FeLiO2 in I-42d, No. 122 / r2SCAN / density ρ: 3.63 g/cm3 / energy of cohesion: 4.91 eV per atom; vs experimental value: FeLiO2 (cubic, Fm-3m): density = 4.368 g/cm³ (single crystal)
LaS3Sb3U2 in P4/nmm, No. 129 / r2SCAN / density ρ: 7.83 g/cm3 / energy above the convex hull of competing phases: 3 meV atom⁻¹ / energy of cohesion: 4.96 eV per atom / density of states at the Fermi level: 0.39 per eV per atom
Mn6OsRu in R-3m, No. 166 / r2SCAN / average volume per atom: 14.0 A^3/atom
CaLu2O4 in Cmcm, No. 63 / HSE06 / heat of formation: -3.43 eV per atom
NiPS in P213, No. 198 / PBE / magnetic moment per atom: 0.00 μ_B/atom
Be4F6O in R3, No. 146 / r²SCAN+rVV10 / magnetic moment per atom: 0.00 μ_B/atom
As9Fe2Y8 in C2/m, No. 12 / PBE / largest site-resolved magnetic moment: 2.41 μB / magnetization: 0.00 T / absolute DOS spin polarization at EF: 0.0 % / energy of the lowest non-ferromagnetic order relative to the ferromagnetic state: -97 meV per magnetic atom
Hg2SiO4 in I41/a / HSE06 / calculated Eg (direct): 4.50 eV / density ρ: 6.36 g/cm3 / energy above the convex hull of competing phases: 15 meV atom⁻¹
S4SnTi3V2 in P-6m2, No. 187 / PBE / magnetic moment per atom: 0.00 μ_B/atom
Al2I2Pt in P-3m1, No. 164 / r²SCAN+rVV10 / density ρ: 5.69 g/cm3 / energy of cohesion: 3.87 eV per atom / density of states at the Fermi level: 0.179 per eV per atom
Ti4Ni4Si7 in I4/mmm / r2SCAN / density ρ: 5.39 g/cm3 / energy above the convex hull of competing phases: -12 meV atom⁻¹ / energy of cohesion: 5.39 eV per atom / density of states at the Fermi level: 0.51 per eV per atom
Cs2TlBiCl6 in Fm-3m / r²SCAN+rVV10 / average volume per atom: 36.2 A^3/atom
CoCrO4 in I-4 / r²SCAN+U / density ρ: 2.42 g/cm3; vs experimental value: CoCrO4 (phase not stated): density = 4 g/cm³ (298 K)
As4CuGaSi2 in Pmn21, No. 31 / r2SCAN / magnetic moment per atom: 0.00 μ_B/atom
Cs2Hf5O11 in C2/m / r²SCANh / heat of formation: -3.37 eV per atom
CoGdIrSi2 in I-4m2, No. 119 / r2SCAN / shear modulus G: 108 GPa / tensile modulus: 266 GPa
Li3MgNbO5 in P-1, No. 2 / r²SCAN+U / calculated Eg (direct): 4.19 eV
Rb3FeCl5 in Cmcm / r²SCAN+rVV10 (remark: the magnetic order is undecided) / largest site-resolved magnetic moment: 3.47 μB / magnetization: 0.19 T / energy of the lowest non-ferromagnetic order relative to the ferromagnetic state: 0.0 meV per magnetic atom
B3N8P3 in Pm, No. 6 / HSE06 / calculated Eg: 3.74 eV
BSV2 in P63/mmc, No. 194 / PBE / bulk modulus: 187 GPa
AgNbRb2S4 in Fddd, No. 70 / r²SCAN+rVV10 / density ρ: 3.59 g/cm3 / energy above the convex hull of competing phases: -10 meV atom⁻¹ / energy of cohesion: 4.18 eV per atom
FeI3 in C2/m, No. 12 / r²SCAN+rVV10 / heat of formation: -0.27 eV per atom
As3Li3Mn2Zn in P3m1, No. 156 / r²SCAN+rVV10 / largest site-resolved magnetic moment: 4.13 μB / magnetization: 0.00 T / energy of the lowest non-ferromagnetic order relative to the ferromagnetic state: -166 meV per magnetic atom
ILa2N in P63/mmc, No. 194 / r²SCAN+rVV10 / density ρ: 6.93 g/cm3 / energy of cohesion: 5.21 eV per atom / density of states at the Fermi level: 0.255 per eV per atom
Mg3BeSe4 in I-42m / PBEsol, harmonic / lowest Γ-point optical phonon frequency (PBEsol, negative if imaginary): 81 cm-1 / highest Γ-point phonon frequency without LO-TO splitting (PBEsol): 463 cm-1 / lowest phonon frequency at cell-doubling q-points (PBEsol, negative if imaginary): 53 cm-1 / most negative imaginary-mode wavenumber calculated with the PBEsol functional (0 if none): 0 cm-1 / maximum phonon frequency (PBEsol): 483 cm-1 / mean vibrational frequency calculated with the PBEsol functional: 215 cm-1
AuInP2S6 in P-31c, No. 163 / HSE06 / calculated Eg (direct): 1.73 eV
CoK2MnO4 in P4mm, No. 99 / r2SCAN / largest site-resolved magnetic moment: 3.04 μB / magnetization: 0.40 T / absolute DOS spin polarization at EF: 59 % / energy of the lowest non-ferromagnetic order relative to the ferromagnetic state: -49 meV per magnetic atom
FeSi2W2 in Immm, No. 71 / r2SCAN / average volume per atom: 13.0 A^3/atom
Br6P4S6 in R3, No. 146 / r²SCAN+D4 / calculated Eg (direct): 2.66 eV
CsPtRb in Pnma, No. 62 / HSE06 with spin-orbit coupling / HSE06 band gap including spin-orbit coupling: 2.04 eV / VB-edge spin splitting Δv from HSE06: 0.000 meV / Rashba parameter at the valence band maximum (HSE06): 0.00 eV Å / conduction-band-edge spin splitting calculated with HSE06: 0.000 meV / αR (CBM, HSE06): 0.00 eV Å / HSE06 VBM valley splitting: 0.000 meV
SSeW in R3m, No. 160 / vdW-DF-cx / density ρ: 8.67 g/cm3
SrZnBi2 in I4/mmm, no spin / r2SCAN / average volume per atom: 30.0 A^3/atom